Calculated properties

a-SiO2 surface with an areal OH density of 4.1 × 10¹⁴ cm⁻², reaction O-H* + O-P(NMe2)2* → (O)2P(NMe2)* + HNMe2 (later ligand exchange; following O-H* + P(NMe2)3 → O-P(NMe2)2* + HNMe2; the grafted P is bonded to one O of the surface), 1.45 nm² cell by transition-state theory on HSE06-D3(BJ)//r2SCAN+rVV10 with a ωB97M-V cluster correction (remark: r2SCAN+rVV10 missed its lab check on barriers; a lower path may exist; one patch of a glass that a learned potential made) -> base-10 logarithm of the rate constant in s⁻¹ for crossing the activation barrier at 100 °C -4.1, base-10 logarithm of the rate constant in s⁻¹ for crossing the activation barrier at 200 °C -0.3, base-10 logarithm of the rate constant in s⁻¹ for crossing the activation barrier at 300 °C 2.2, base-10 logarithm of the rate constant in s⁻¹ for crossing the activation barrier at 400 °C 3.9
otherwise bare GaAs(110), reaction Al(CH3)2* → AlCH3* + CH3* (decomposition of an adsorbed fragment; the group's CH3 moves to a surface Ga atom that is bonded to its site, and its Al atom bonds to a surface As atom that is two bonds from its site) at two bonded surface atoms (Ga-CH3 and As-Al(CH3)2), 1.35 nm² cell by transition-state theory on HSE06-D3(BJ)//r2SCAN+rVV10 (remark: r2SCAN+rVV10 missed its lab check on barriers; the surface rearranged as it relaxed) -> log10 of the rate constant in s⁻¹ from the start of the path at 400 °C 8.3, log10 of the rate constant in s⁻¹ from the start of the path at 550 °C 9.0, log10 of the rate constant in s⁻¹ from the start of the path at 700 °C 9.5
Si0.5Ge0.5(100)-(2×1), with one Cl on each dimer atom, etch step (*Ge)GeCl3 + *Ge-Cl → *Ge + *Ge + GeCl4(g) (GeCl4 leaving, with a neighbour's Cl; once the site has reacted with 2 Cl2), at a site where one Ge atom starts bonded to Cl at 2.17, Cl at 2.17, Cl at 2.18, Ge at 2.57 Å, 1.22 nm² cell by transition-state theory on r2SCAN+rVV10 (remark: this method missed its lab check on barriers; a lower path may exist; includes the strain of a crowded layer; one random arrangement of the alloy) -> log10 k (k in s⁻¹) at 25 °C, starting from an intermediate 3.3, log10 k (k in s⁻¹) at 250 °C, starting from an intermediate 7.4, log10 k (k in s⁻¹) at 600 °C, starting from an intermediate 9.5
unpassivated Al(111) surface, reaction Si2H6 → SiH3* + SiH3* (dissociative adsorption), 1.10 nm² cell by transition-state theory on r2SCAN+rVV10 (remark: this method missed its lab check on barriers; a lower path may exist) -> log10(k/s⁻¹) from the adsorbed state at 300 °C 1.6, log10(k/s⁻¹) from the adsorbed state at 400 °C 3.3
(0001) surface of α-Al2O3, hydroxylated with 5.1 terminal and 5.1 bridging OH per nm², reaction O-H* + ZnEt2 → O-ZnEt* + C2H6 (first ligand exchange), 1.37 nm² cell by transition-state theory on HSE06-D3(BJ)//r2SCAN+rVV10 (remark: r2SCAN+rVV10 missed its lab check on barriers) -> log10(k/s⁻¹) from the adsorbed state at 100 °C 4.5, log10(k/s⁻¹) from the adsorbed state at 200 °C 6.0, log10(k/s⁻¹) from the adsorbed state at 300 °C 7.0, log10(k/s⁻¹) from the adsorbed state at 400 °C 7.7
unpassivated clean AlAs(110) surface, reaction Ga(C2H5)3(g) → Ga(C2H5)2* + C2H5* (dissociative adsorption; Ga(C2H5)2 goes to the As atom and C2H5 to the Al atom) at two bonded surface atoms (bare Al and bare As), 1.36 nm² cell by transition-state theory on HSE06-D3(BJ)//r2SCAN+rVV10 (remark: r2SCAN+rVV10 missed its lab check on barriers; a lower path may exist) -> log10(k/s⁻¹) from the adsorbed state at 400 °C 10.2, log10(k/s⁻¹) from the adsorbed state at 550 °C 10.6, log10(k/s⁻¹) from the adsorbed state at 700 °C 10.9
β-Si3N4(0001) with OH and NH coverages of 6.0 and 6.0 nm⁻², etch step (*N)2(*NH)Si(OH) + HF(g) + NH3(g) → (*N)2SiF(OH)···*NH2 + NH3(g) (HF adding across the Si-N back bond (to *NH), with NH3 as the proton's relay), 1.50 nm² cell by transition-state theory on HSE06-D3(BJ)//r2SCAN+rVV10 with a ωB97M-V cluster correction (remark: r2SCAN+rVV10 missed its lab check on barriers; a higher saddle may lie on the way; a lower path may exist; a proton is already shared or passed in the adsorbed state; the products lie above the transition state; the saddle covers only a later part of the step; the surface is metastable, as it has a lower form) -> log10(k/s⁻¹) for barrier crossing from the adsorbed state at 25 °C -13.2, log10(k/s⁻¹) for barrier crossing from the adsorbed state at 250 °C -1.9, log10(k/s⁻¹) for barrier crossing from the adsorbed state at 600 °C 4.1
otherwise bare GaSb(110), reaction PH2* + H* → PH* + H2(g) (elimination from an adsorbed fragment; the group's H leaves with the other site's H) at two bonded surface atoms (Ga-PH2 and Sb-H), 1.58 nm² cell by transition-state theory on rev-vdW-DF2//r2SCAN+rVV10 (remark: not checked against measurements; a higher saddle may lie on the way) -> log₁₀ of the first-order rate constant for barrier crossing at 400 °C, in s⁻¹ 5.6, log₁₀ of the first-order rate constant for barrier crossing at 550 °C, in s⁻¹ 7.1, log₁₀ of the first-order rate constant for barrier crossing at 700 °C, in s⁻¹ 8.2
silicon (100) surface in the 2×1 reconstruction with one hydrogen atom at each end of every dimer, etch step (*Si)2(*SiH)Si(NH2) + HCl(g) → (*Si)2SiCl(NH2) + *SiH2 (HCl breaking the Si-Si dimer bond), 1.18 nm² cell by transition-state theory on rev-vdW-DF2//r2SCAN+rVV10 (remark: r2SCAN+rVV10 missed its lab check on barriers; a higher saddle may lie on the way; a proton is already shared or passed in the adsorbed state) -> log10(k/s⁻¹) for barrier crossing from the adsorbed state at 25 °C -6.5, log10(k/s⁻¹) for barrier crossing from the adsorbed state at 250 °C 2.1, log10(k/s⁻¹) for barrier crossing from the adsorbed state at 600 °C 6.8
clean (111) surface of germanium in its 2×2 adatom reconstruction, reaction Al(CH3)3(g) → Al(CH3)2* + CH3* (dissociative adsorption; Al(CH3)2 goes to the Ge rest atom and CH3 to the Ge adatom) at an adatom and the nearest rest atom (bare Ge and bare Ge), 1.66 nm² cell by transition-state theory on rev-vdW-DF2//r2SCAN+rVV10 (remark: r2SCAN+rVV10 missed its lab check on barriers) -> log10(k/s⁻¹) from the adsorbed state at 300 °C 8.9, log10(k/s⁻¹) from the adsorbed state at 400 °C 9.4, log10(k/s⁻¹) from the adsorbed state at 500 °C 9.8
otherwise clean InAs(110), reaction Cl* + H* → HCl(g) (recombinative desorption) at two bonded surface atoms (In-Cl and As-H), 1.57 nm² cell by transition-state theory on rev-vdW-DF2//r2SCAN+rVV10 (remark: r2SCAN+rVV10 missed its lab check on barriers) -> log₁₀ of the first-order rate constant for barrier crossing at 400 °C, in s⁻¹ 4.8, log₁₀ of the first-order rate constant for barrier crossing at 550 °C, in s⁻¹ 6.3, log₁₀ of the first-order rate constant for barrier crossing at 700 °C, in s⁻¹ 7.3
Ru(10-10) with 6.5 Cl per nm² on its terrace, etch step *RuOCl + *Cl → RuOCl2(g) (the Ru is an adatom, and takes Cl from the terrace), 0.92 nm² cell by transition-state theory on rev-vdW-DF2//r2SCAN+rVV10 (remark: not checked against measurements; its electronic state is in doubt; r2SCAN+rVV10's magnetism here may be an artefact; the products lie above the transition state; the saddle may be that of another motion) -> log10 of the barrier-crossing rate constant in s⁻¹ at 25 °C 7.0, log10 of the barrier-crossing rate constant in s⁻¹ at 250 °C 9.7, log10 of the barrier-crossing rate constant in s⁻¹ at 600 °C 11.1
AlN(10-10), with one OH on each top Al and one H on each top N, reaction O-H* + ZnEt2 → O-ZnEt* + C2H6 (first ligand exchange), 0.93 nm² cell by transition-state theory on r2SCAN+rVV10 (remark: this method missed its lab check on barriers) -> log10(k/s⁻¹) from the adsorbed state at 100 °C 5.0, log10(k/s⁻¹) from the adsorbed state at 200 °C 6.8, log10(k/s⁻¹) from the adsorbed state at 300 °C 8.0, log10(k/s⁻¹) from the adsorbed state at 400 °C 8.8
otherwise bare GaAs(110), reaction CH3* + H* → CH4(g) (recombinative desorption) at two bonded surface atoms (Ga-CH3 and P-H), 1.35 nm² cell by transition-state theory on r2SCAN+rVV10 (remark: this method missed its lab check on barriers; a higher saddle may lie on the way) -> log₁₀ of the first-order rate constant for barrier crossing at 400 °C, in s⁻¹ -0.2, log₁₀ of the first-order rate constant for barrier crossing at 550 °C, in s⁻¹ 2.3, log₁₀ of the first-order rate constant for barrier crossing at 700 °C, in s⁻¹ 4.0
NH2/NH3-terminated GaN(0001) (3:1 ratio, one ligand on every top Ga), etch step *Ga + *NH2 + HF(g) + HF(g) → *Ga-F + HF(g) + NH3(g) (HF turning NH2 into NH3, with a second HF as the proton's relay), 1.05 nm² cell by transition-state theory on RPBE//r2SCAN+rVV10 (remark: not checked against measurements; a barrierless path may exist; a higher saddle may lie on the way; the polar slab has an unscreened field; the saddle covers only a later part of the step) -> log10 of the rate constant of crossing the barrier in s⁻¹ from the start of the path, 25 °C -18.5, log10 of the rate constant of crossing the barrier in s⁻¹ from the start of the path, 250 °C -5.2, log10 of the rate constant of crossing the barrier in s⁻¹ from the start of the path, 600 °C 1.8
bare W(110), reaction NMe2* + H* → HNMe2 (ligand's removal by adsorbed hydrogen; following HNMe2 → NMe2* + H*), 1.13 nm² cell by transition-state theory on RPBE//r2SCAN+rVV10 (remark: not checked against measurements) -> log₁₀ of the first-order rate constant for barrier crossing at 100 °C, in s⁻¹ -4.8, log₁₀ of the first-order rate constant for barrier crossing at 200 °C, in s⁻¹ -0.8, log₁₀ of the first-order rate constant for barrier crossing at 300 °C, in s⁻¹ 1.8, log₁₀ of the first-order rate constant for barrier crossing at 400 °C, in s⁻¹ 3.6
hydroxylated rutile SnO2(110) with 4.7 terminal OH and 4.7 μ-OH per nm², reaction O-H* + AlMe3 → O-AlMe2* + CH4 (first ligand exchange), 1.29 nm² cell by transition-state theory on HSE06-D3(BJ)//r2SCAN+rVV10 (remark: r2SCAN+rVV10 missed its lab check on barriers; other bonds change too; sensitive to the slab's thickness) -> log10(k/s⁻¹) from the adsorbed state at 100 °C 11.9